MgMoN2 in P63/mmc, at 4 GPa
functional: PET-OMat-S (machine-learned potential)
mean lattice thermal conductivity at 300 K: 57.43 W/(m K)
lattice thermal conductivity across the c axis at 300 K: 71.81 W/(m K)
lattice thermal conductivity along the c axis at 300 K: 28.66 W/(m K)
mean lattice thermal conductivity at 300 K with a single isotope of each element: 71.21 W/(m K)